A C atom occupying a Ge lattice site (C_Ge) in double perovskite MgLa₂GeO₆ (1 in 4) was studied in r²SCAN (remark: doubtful: two programs disagree under PBEsol), where its substitutional energy equals 4.6 eV.